Formula & Space group & Case & Method & Remark & Result \\
\hline
the aqueous cleavage of the Si-N bond of SiF3-NHSiF3 (a cluster model of silicon nitride) by water (helped by H3PO4) & - & 3 further explicit waters, etchant at 1 mol/L, associative path & r2SCAN-D4/SMD//B3LYP-D4 & this method missed its lab check; no saddle was found, so a constrained structure stands in for it & Gibbs free energy change at 25 °C from the separated reactants to transition state 1 (Si-O bond-forming step) 20.8 kJ mol⁻¹ \\
monoclinic zirconium oxide & P21/c & complex of a Ge-for-Zr substitution and a C-for-O substitution, charge -1, spin 1/2, on the O site with 4 Zr at a mean 2.21 Å, about C1 symmetry, nucleus: Zr with 6 O at 2.02 to 2.34 Å and 1 C at 2.32 Å, 2.32 Å from the atom with the most spin & HSE06 hybrid DFT & this charge is never the stable one & f component of the site's PAW-sphere spin magnetisation 0.001 electrons \\